Crystal, Symmetry, Case, Theory, Remark, Result
Cu3Zn, Pm-3m, "(111) surface, 4.2 Å film", HSE06, "doubtful: the k-mesh, or the interpolation on it, may be too coarse", electronic density of states near the Fermi level (within about 0.2 eV) 0.286 states/eV per atom
monoclinic ZnMgSr4SbAs3, Cm, -, M06-SX, -, theoretical band gap 1.11 eV